DFT results

PBE+D3(BJ) gives HfPtS2Se2 in #156 an enthalpy of formation of -1.01 eV per atom.